InGaZnO4 in the amorphous state, O atom (bonded to 1 In, 1 Ga and 2 Zn; to 2 In and 1 Zn without the defect; 3.45 Å from the defect) at interstitial H (charge -1; as a hydroxyl; nearest metals Zn at 2.1 Å, Ga at 2.4 Å, In at 2.5 Å, Zn at 2.6 Å and Zn at 2.7 Å) / r2SCAN (remark: not checked against measurements; a learned potential made the glass; metals trap two of the electrons, and in HSE06 such forms are almost never as stable as charge +1; includes a lasting rearrangement of the glass; without the cell's charged background, about 0.2 eV higher per unit of positive charge; with the core hole its sign may differ) / initial-state chemical shift of the O 1s binding energy from its mean in the defect-free film: 0.07 eV / initial-state O 1s core-level binding energy shift relative to the same atom in the defect-free structure: 0.40 eV
amorphous In-Ga-Zn oxide (In:Ga:Zn = 2:1:1), O atom (of a hydroxyl; neighbours Ga at 1.93 Å (which has 5 O), In at 2.08 Å (6 O); H at 0.979 Å; 0.98 Å from the defect) at interstitial H (charge -1; as a hydroxyl; nearest metals Ga at 2.4 Å, In at 2.7 Å, In at 2.9 Å, Zn at 2.9 Å and In at 3.1 Å) / r2SCAN (remark: not checked against measurements; a learned potential made the glass; the structure isn't a minimum in HSE06; it may ionize in a larger cell; metals trap two of the electrons, and in HSE06 such forms are almost never as stable as charge +1; includes a lasting rearrangement of the glass; without the cell's charged background, about 0.2 eV higher per unit of positive charge; with the core hole its sign may differ) / initial-state chemical shift of the O 1s binding energy from its mean in the defect-free film: 0.22 eV / initial-state O 1s core-level binding energy shift relative to the same atom in the defect-free structure: 0.75 eV